First-principles data

Within HSE06, monoclinic HfPbSiO5 (space group C2/c) (+1.5% biaxial strain in the (100) plane, other dimensions held) is found to have a computed min. direct gap of 4.918 eV and a directionally averaged hole effective mass (harmonic mean) of 1.277 m₀.